Calculated properties

one adsorbed V atom at a close-packed step edge of V(110) was studied in DFT-PBEsol (remark: functionals disagree on its spin), where its energy at the step's foot relative to the terrace equals -0.887 eV.
Within RPBE, Ti/Ir(111) (single adatom, B step, triangular microfacet) is found to have an energy at the step's foot relative to the terrace of -0.543 eV.
a stepped Pt(100) surface with a single Mg adatom at a close-packed step was studied in RPBE, where its energy at the step's foot relative to the terrace equals -0.291 eV.
Within r²SCAN+rVV10, a single Hf adatom at an A step (with a square microfacet) of Ni(111) is found to have an energy at the step's foot relative to the terrace of -1.211 eV.
Within r²SCAN+rVV10, Sn/Au(111) (single adatom, B step, triangular microfacet) is found to have an energy at the step's foot relative to the terrace of -0.571 eV.
Pd/Cu(111) (single adatom, B step, triangular microfacet) was studied in RPBE, where its energy at the step's foot relative to the terrace equals -0.658 eV.